First-principles data

| compound | space group | system | functional | remark | result |
|---|---|---|---|---|---|
| Cu$_{4}$HgHf | No. 216 | - | r²SCAN-L | - | volume 14.4 Å³ per atom |
| B19 RhMo | No. 51 | - | r2SCAN meta-GGA | without LO-TO splitting | highest zone-center phonon frequency 217 cm⁻¹ |
| ZrHfS$_{2}$Te$_{2}$ | No. 8 | under biaxial strain of +1% in the (100) plane | rVV10 | - | volume 27.9 Å³ per atom |
| Ge$_{7}$Sb | No. 160 | - | DFT (PBEsol) | doubtful | density of states within about 0.4 eV of the Fermi level 0.541 states/eV per atom |
| Al$_{4}$BAs$_{3}$P$_{2}$ | No. 160 | - | PET-OMat-S (machine-learned potential) | - | shear modulus (Hill average) 46.61 GPa; Young's modulus (Hill average) 116.9 GPa; elastic constant C11 142.3 GPa; elastic constant C12 46.69 GPa; elastic constant C13 40.57 GPa; elastic constant C33 173.5 GPa |
| MoW3O12 | P1 | - | HSE06 hybrid DFT | - | transverse speed of sound in a polycrystal 2.374 km/s; elastic Debye temperature 327.2 K |
| HgMg$_{3}$Se$_{2}$Te$_{2}$ | No. 156 | - | PET-OMat-S (machine-learned potential) | - | lowest optical phonon at the zone centre (negative if imaginary) 21.87 cm⁻¹ |
| Ba$_{2}$TeSe$_{2}$S | No. 1 | - | DFT (PBEsol) | doubtful: the k-mesh, or the interpolation on it, may be too coarse | energy of mixing from Ba2Se3S and Ba2Te3S in the P1 structure 4.322 meV/atom |
| Mg2NiGa3 | Pmm2 | on the lattice of Mg2PdGa3 | r²SCAN+rVV10 | - | computed band gap 0.00 eV |
| Al4B2N4AsP | Cm | - | r2SCAN meta-GGA | - | formation energy -0.88 eV per atom |
| H2HgNCl | Pmma | +0.5% uniaxial strain along [010] | SCAN+rVV10 | - | computed smallest direct gap 2.927 eV |
| Ga$_{2}$CO | No. 166 | - | r2SCAN meta-GGA | - | lowest optical phonon at the zone centre (negative if imaginary) 59.83 cm⁻¹ |